crystal  system  method  remark  result
SnSe₂-supported ZrSSe layer (Se-Zr-S upward) in AbC CaB registry  stacking order: bottom → top, anions: uppercase, in-plane lattices: strained to match  LDA  not checked against measurements  E − E(AbC AbC) 90.88 meV per unit cell; vertical distance between the nearest atomic planes of adjacent layers 3.530 Å; Δφ (electrostatic potential in vacuum, above minus below) -92.7 mV
PtSSe-on-PtS₂ bilayer with the PtSSe layer ordered S-Pt-Se upward, in the intermediate stacking midway between AbC AbC and AbC BcA  stacking order: bottom → top, anions: uppercase, in-plane lattices: strained to match  rev-vdW-DF2  not checked against measurements; sensitive to the choice of valence shells  E − E(AbC AbC) 68.75 meV per unit cell; vertical distance between the nearest atomic planes of adjacent layers 2.933 Å
bilayer of SnSSe (S-Sn-Se from the bottom) midway between AbC AbC and AbC BcA stacking  stacking listed bottom to top, anions in uppercase  r2SCAN+rVV10  not checked against measurements  E − E(AbC AbC) 22.03 meV per unit cell; vertical distance between the nearest atomic planes of adjacent layers 3.256 Å; Δφ (electrostatic potential in vacuum, above minus below) 562.7 mV